Simulation summary

Q: What does PBEsol give for the (11-20) surface of MgGePAs (R3m) (8.0 Å film)?
A: The surface energy γ is 0.4 J m⁻².

Task: estimate the PBE result for the (100) surface of HfNb3N4 (Imm2) (4.5 Å film).
Answer: surface energy γ 2.4 J m⁻²

Task: estimate the rev-vdW-DF2 result for the (100) surface of TiGaSb (Fdd2) (6.7 Å film) (remark: doubtful: it includes the strain energy of another functional's geometry).
Answer: surface energy γ 1.3 J m⁻²

Task: estimate the PET-MAD-S 1.6 (machine-learned potential) result for the (101) surface of PtPb4 (P4/nbm) (8.9 Å film).
Answer: surface energy γ 0.5 J m⁻²

Q: What does LDA give for the ordered Mg0.5Zn0.5O (001) surface (#141) (slab thickness = 4.3 Å) (remark: doubtful: it includes the strain energy of another functional's geometry)?
A: The surface energy γ is 1.1 J m⁻².

Task: estimate the SevenNet-l3i5 (machine-learned potential) result for the SiGeN2O (100) surface (#4) (slab thickness = 4.8 Å).
Answer: surface energy γ 1.6 J m⁻²

Task: estimate the MACE-MPA-0 (machine-learned potential) result for the (100) surface of HfTiC (Cmmm) (10.6 Å film).
Answer: surface energy γ 2.0 J m⁻²

Q: What does RPBE give for the ordered Ga0.2Al0.8As (100) surface (#44) (slab thickness = 4.1 Å) (remark: doubtful: it includes the strain energy of another functional's geometry)?
A: The surface energy γ is 0.5 J m⁻².